amorphous InGaZnO4 with 6.9 OH per nm², reaction O-MoO2Cl* + H2O → O-MoO2(OH)* + HCl (co-reactant's ligand exchange; following O-H* + MoO2Cl2 → O-MoO2Cl* + HCl; the grafted Mo is bonded to one O and one OH of the surface), 1.16 nm² cell; HSE06-D3(BJ)//r2SCAN+rVV10 (remark: r2SCAN+rVV10 missed its lab check on barriers; a higher saddle may lie on the way; no saddle was found; one patch of a glass that a learned potential made; the barrier may be largely the molecule's release from another site); surface reaction barrier from the adsorbed reactant, E_act 1.53 eV
α-AlF₃(112̄0) slab, reaction Al* + 3 F* + 2 HCl(g) → Al vacancy + AlFCl2(g) + 2 HF(g) at a top Al atom (originally bonded to 5 F), 1.39 nm² surface cell; HSE06-D3(BJ)//r2SCAN+rVV10 (remark: r2SCAN+rVV10 missed its lab check on which materials etch); overall reaction energy per removed atom 4.22 eV
Ru(0001), with a quarter layer of O in hcp hollows (2×2), surface Ru atom (bonded to O and 9 Ru, and to Cl of the adsorbate; 1.1 Å below the adsorbate-free surface's top heavy atom; one of 2 alike) beside reacted MoCl5 (split into Cl4Mo (on Ru) and Cl (on Ru)), coverage 0.99 per nm²; r2SCAN+rVV10 (remark: other products may be lower); Ru–O bond length 2.00 Å; lower end of the Ru–Ru bond-length range 2.58 Å; length of the longest ruthenium–ruthenium bond 2.86 Å; Ru–Cl(ads) bond length 2.51 Å
gas-phase EI fragmentation pathway InFI₂ + e⁻ → InFI + I⁺ + 2e⁻; PBE0-D3(BJ)//ωB97X-D3(BJ) (remark: not checked against measurements); 0 K thermochemical limit for the reaction 12.90 eV
O vacancy in amorphous HfO₂ stack with TiN(111) electrodes and 5.2 extra O per nm², interface 1, a-HfO₂ side, 7.3 Å from the electrode's surface plane, site bonded to 3 Hf, 8.6×10¹³ /cm²; r2SCAN (remark: one site in one model; another charge is nearly as low; a level is partly filled, so the charge isn't a whole one); number of electrons transferred from the defect to the electrode (Bader) -0.07
the reaction CHCHCHC* → CCHCHC* + H* on N/Ti-terminated TiN(100); harmonic transition-state theory on RPBE//rev-vdW-DF2; log₁₀ of the forward rate constant kf (s⁻¹) at 200 °C -5.8; log₁₀ of the forward rate constant kf (s⁻¹) at 300 °C -2.7; log₁₀ of the forward rate constant kf (s⁻¹) at 400 °C -0.4; log10(k_rev/s⁻¹) at 300 °C, per site at unit coverages 8.6
fragmentation of adsorbed TiBr₄ into adsorbed TiBr₃ and one bromine adatom on the Si-terminated (111) face of C54 TiSi₂ precovered with titanium at an areal density of 17.6 atoms/nm², surface cell area 1.36 nm²; harmonic transition-state theory on RPBE//rev-vdW-DF2 (remark: may be too fast, as any rise to the separated fragments isn't counted); log10 of the probability of reaction per surface impingement from the gas at 300 °C 0.0
In₂PdSr in No. 63, r2SCAN cell and atomic positions, with b > c > a; PBEsol + Boltzmann transport with a constant mean free path (remark: the same calculation in r2SCAN missed its lab check); ordinary Hall coefficient for B ∥ a and ωcτ ≪ 1 at 295 K (RH < 0 for electrons) -2.57 ×10⁻¹⁰ m³/C; ordinary low-field Hall coefficient RH for B ∥ b at 295 K (negative for electrons) 3.46 ×10⁻¹⁰ m³/C; low-field ordinary Hall coefficient RH at 295 K for B ∥ c -0.058 ×10⁻¹⁰ m³/C; 295 K ordinary Hall coeff. (low field, avg. over directions, − for electrons, + for holes) 0.279 ×10⁻¹⁰ m³/C